r2SCAN+rVV10 gives a surface Ta atom (bonded to 10 Ta, and to C of the adsorbate; level with the adsorbate-free surface's top heavy atom; one of 3 alike) beside intact adsorbed aniline on uncovered (110) face of tantalum (at a coverage of 0.81/nm²) a min. Ta-Ta bond distance of 2.73 angstrom, a maximum bond distance r_max(Ta–Ta) of 3.33 angstrom and a r(Ta_surf–C_ads) of 2.62 angstrom.